At the GGA-PBEsol level, Co₂Ge [Pnma, No. 62] (-0.8% uniaxial strain along [010]) shows a maximum distance from Ge to its first-shell neighbors of 2.640 angstrom and a mean strain normal to the load axis of 0.246 %. At the HSE06 hybrid DFT level, Ca₂Sr₂SiGe [Imma, No. 74] (+3% biaxial strain in the (001) plane) shows a maximum distance from Ge to its first-shell neighbors of 3.112 angstrom and a strain perpendicular to the (001) plane of -2.631 %. According to r2SCAN meta-GGA, Ba₂GeSe₄ [P2₁/m, No. 11] (+1% biaxial strain in the (100) plane) has a maximum distance from Ge to its first-shell neighbors of 2.365 angstrom and a strain perpendicular to the (100) plane of -1.170 %. According to HSE06+D3, GeH3Cl [Cmc21] (at 1 GPa) has a maximum distance from Ge to its first-shell neighbors of 1.512 angstrom and a volumetric change of -11.18 %.